diamond cubic Si (Fd-3m), Pt<sub>Si</sub>–Na<sub>i</sub>, charge 0, spin 1/2, about C1 symmetry, nucleus: Si with 3 Si at 2.28 to 2.50 Å, 1 Pt at 2.37 Å and 1 Na at 2.56 Å, 2.37 Å from the atom with the most spin by HSE06 (remark: the ground state is unsure; the isotropic part lacks core polarization) => isotropic part of the ²⁹Si hyperfine tensor -26.4 MHz, anisotropic ²⁹Si hyperfine constant b (A∥ = a + 2b) -4.81 MHz
4H-SiC (P6<sub>3</sub>mc), C<sub>Si</sub>–Si<sub>C</sub>, 4H polytype, charge +1, spin 1/2, on the hexagonal site of C and the quasi-cubic site of Si, about Cs symmetry, nucleus: Si with 3 C at 1.85 to 1.87 Å and 1 Si at 2.26 Å, 2.26 Å from the atom with the most spin, mean of 2 alike by r2SCAN on HSE06 geometries (remark: the isotropic part lacks core polarization) => isotropic part of the ²⁹Si hyperfine tensor -12.7 MHz, anisotropic ²⁹Si hyperfine constant b (A∥ = a + 2b) -14.6 MHz
zircon-type HfSiO<sub>4</sub>, Ni<sub>Hf</sub>, charge -2, spin 1, about C2v symmetry, nucleus: Si with 4 O at 1.61 to 1.64 Å, 3.45 Å from the atom with the most spin, mean of 2 alike by PBEsol on HSE06 geometries (remark: the isotropic part lacks core polarization) => isotropic part of the ²⁹Si hyperfine tensor -4.26 MHz, anisotropic ²⁹Si hyperfine constant b (A∥ = a + 2b) -0.66 MHz
zircon (ZrSiO<sub>4</sub>), P<sub>Si</sub>–Y<sub>Zr</sub>, charge +1, spin 1/2, about Cs symmetry, nucleus: Si with 4 O at 1.59 to 1.69 Å, 1.69 Å from the atom with the most spin by DD-PBE0 on HSE06 geometries (remark: the isotropic part lacks core polarization) => isotropic part of the ²⁹Si hyperfine tensor 28.0 MHz, anisotropic ²⁹Si hyperfine constant b (A∥ = a + 2b) 1.06 MHz